First-principles data

When the (11-20) face of NiRh3Ru4 (space group P-6m2) (4.0 Å film) is calculated with r2SCAN meta-GGA, the DOS near EF (about ±0.2 eV) is 1.075 states/eV per atom, the spin polarisation near the Fermi level is 4.60 % and the largest atomic spin magnetic moment is 0.995 μB.
When Ag2AuSn (space group Cmcm) is calculated with HSE06 hybrid DFT, the formation energy per atom is -0.01 eV per atom.
When a Zn-on-Al substitution in AlInAsSb (space group R3m) (1 in 7) is calculated with WC (remark: doubtful: it includes the strain energy of another functional's geometry), the energy of substitution is 1.07 eV.
When ScPd2AgGa2 (space group P-3m1) is calculated with rev-vdW-DF2, the DOS near EF (about ±0.4 eV) is 0.464 states/eV per atom.
We ran r2SCAN+SOC on Zn substituting for Mg in MgY4Ga3 (space group P4/mmm) (1 in 4) and found that its DOS near EF (about ±0.4 eV) is 0.500 states/eV per atom.
When the neutral Te vacancy (next to 2 V and 1 Zr) in a sheet of VZr2Te6 (27-atom cell, from the pure elements) is calculated with DFT (PBEsol), the defect formation enthalpy ΔHf is 1.62 eV.
We ran HSEsol on a sheet of LuH2Br (space group R-3m) (2 layers) and found that its computed direct gap Eg,dir is 2.604 eV.
We ran DFT (PBEsol) on Na3KOBr2 (space group Immm) and found that its average distance between each Na atom and its closest neighbour is 2.261 Å.
When Ag2Li3O4 (space group C2/m) is calculated with BEEF-vdW, the formation energy per atom is -1.05 eV per atom.
When the (11-20) surface of PtNi2Cu3 (space group P3m1) (7.8 Å film) is calculated with HSE06 hybrid DFT, the net magnetization is 0.35 μB/atom.
We ran HISS on the (110) face of CaC4O4 (space group I41/amd) (7.3 Å film) and found that its VBM depth below vacuum is 8.65 eV.
We ran r2SCAN meta-GGA on the (100) face of matlockite-type BaFI (space group P4/nmm) (6.9 Å film) and found that its VBM depth below vacuum is 5.02 eV.
We ran AM05 on a neutral Ge-on-Cu antisite (12-fold site) in Cu4Ti3Ge2 (space group P31m) (27-atom cell) and found that its DOS near EF (about ±0.4 eV) is 0.603 states/eV per atom.
When the neutral Ir vacancy (site 1 of 3) in Ir4Y2Ge3Si (space group P-4m2) (30-atom cell) is calculated with DFT-LDA, the DOS near EF (about ±0.4 eV) is 0.513 states/eV per atom.
When a Ga-on-Pt substitution (next to 1 Au and 11 Pt) in AuPt8 (space group I4/mmm) (1 in 24) is calculated with DFT (PBEsol), the energy of substitution is -1.72 eV.
When Au2Co3Ru4 (space group Fmm2) is calculated with r2SCAN meta-GGA (remark: not the ground state; doubtful: it includes the strain energy of another functional's geometry), the ΔE_mix vs. I4/mmm Ru4Au5 and I4/mmm Ru4Co5 is 10.61 meV/atom.
When a Ni-on-Ag substitution in alpha′-InAg3 (16.7% Ni) is calculated with HSE06 hybrid DFT, the DOS near EF (about ±0.4 eV) is 0.291 states/eV per atom.
When Pb5STe4 (space group C2/m) is calculated with DFT-LDA (remark: doubtful), the reciprocal of the direction-averaged inverse hole effective mass is 0.126 m0.
We ran PET-OMat-S (machine-learned potential) on Co substituting for Ga in Mg2GaSbN4 (space group Pmn21) (1 in 4) and found that its energy of substitution is 2.61 eV.
When Y4IrIn (space group F-43m) is calculated with MACE-MPA-0 (machine-learned potential), the formation energy per atom is -0.59 eV per atom.
We ran r2SCAN+D3(BJ)-ATM on the (010) face of Sr2GeAsSb (space group P-1) (14.0 Å film) and found that its work function φ is 3.25 eV.
We ran DFT (PBEsol) on PbPt10GeP2 (space group I4/mmm) (remark: doubtful: the cell and its end members may not have kept one structure) and found that its ΔE_mix vs. P4/mmm Pt5PbP and P4/mmm Pt5GeP is 11.65 meV/atom.
When the (100) face of GaPt2Fe (space group I4/mmm) (3.9 Å film) is calculated with DFT (PBEsol), the surface energy σ is 1.98 J m-2.
When GaIn2PSb2 (space group I-4m2) is calculated with r2SCAN meta-GGA, the volume is 29.8 Å³ per atom.
When Ag2CuAl4 (space group Imm2) is calculated with HSE06 hybrid DFT, the computed Eg is 0.00 eV.
When a neutral Si interstitial in Si7C5Ge2 (space group Imm2) (28-atom cell, from the pure elements) is calculated with HSE06 hybrid DFT (remark: doubtful: it includes the strain energy of another functional's geometry), the defect formation enthalpy ΔHf is 2.99 eV.
We ran DFT-LDA on the (010) face of Ga2InPSb2 (space group Cm) (8.5 Å film) and found that its E_vac − E_CBM is 3.95 eV.
When BaAuGe (space group P-6m2) is calculated with DFT (PBEsol), the formation energy per atom is -0.66 eV per atom.
We ran HSE06 hybrid DFT on an As-on-Al substitution (12-fold site) in Al8Fe5 (space group I-43m) (1 in 16) and found that its DOS near EF (about ±0.4 eV) is 0.276 states/eV per atom, its spin polarisation near the Fermi level is -9.54 %, its net spin magnetization integrated over the cell is 23.4 μB and its largest atomic spin magnetic moment is 2.863 μB.
When Ga2SiTe (space group I-42d) is calculated with vdW-DF-C09, the formation energy per atom is -0.12 eV per atom.
We ran PET-OMat-S (machine-learned potential) on the (110) face of RhMnHf2 (space group P4/mmm) (4.5 Å film) and found that its surface energy σ is 1.83 J m-2.
We ran HSE06 hybrid DFT on a Cd-on-Al substitution (next to 1 C and 3 N) in Al6C3N2 (space group R-3m) (1 in 18) and found that its computed maximum bandgap in the neighbourhood of the Fermi energy is 1.106 eV and its computed ε(lowest unoccupied) − ε(highest occupied) is 0.000 eV.